At the PET-OMat-S (machine-learned potential) level, Ta3Ir4Al (space group P4/mmm) shows a volume of 15.5 Å^3/atom.
According to r²SCAN+rVV10, trigonal Ti3Pt2NiGe3 (space group P3m1, #156) has a volume of 16.5 Å^3/atom.
According to PET-OMat-S (machine-learned potential), tetragonal Mn2AlSi (space group P4/mmm, #123) has a volume of 11.9 Å^3/atom.
At the PET-OMat-S (machine-learned potential) level, monoclinic InGa5PAs5 (space group Cm, #8) shows a volume of 24.2 Å^3/atom.
According to MACE-MPA-0 (machine-learned potential), FeAl5 (space group Pmma) has a volume of 15.1 Å^3/atom.
At the DFT (PBEsol) level, orthorhombic Rb3NbS2Te2 (space group Fmm2, #42) shows a volume of 37.4 Å^3/atom.
According to r2SCAN meta-GGA, CsVS2 (space group C2/c) has a volume of 30.4 Å^3/atom.
According to BEEF-vdW, CoSi (space group C2/m) has a volume of 11.9 Å^3/atom.
At the MS1 level, orthorhombic Fr2Cs2CuBr3 (space group Cmmm, #65) shows a volume of 52.1 Å^3/atom.
According to r²SCAN+D3(BJ), hexagonal Ca3Sn (space group P63/mmc, #194) has a volume of 30.4 Å^3/atom.
According to DFT (PBEsol), monoclinic ordered BaHf0.5Zr0.5Sn2O7 (space group C2, #5) has a volume of 15.8 Å^3/atom.
According to r²SCAN+rVV10, ScPd6PbGe (space group P-6) has a volume of 16.3 Å^3/atom.
According to DFT (PBEsol), monoclinic Co3RuAg6Cu6 (space group Pm, #6) has a volume of 13.4 Å^3/atom.
According to CHGNet 0.3.0+D3(BJ) (machine-learned potential), SrSiV2O8 (space group P-3) has a volume of 12.8 Å^3/atom.
At the PET-OMat-S (machine-learned potential) level, hexagonal In2Bi3Sb (space group P-6m2, #187) shows a volume of 31.5 Å^3/atom.
According to AM05, orthorhombic Cd6S5Se (space group C222, #21) has a volume of 25.7 Å^3/atom.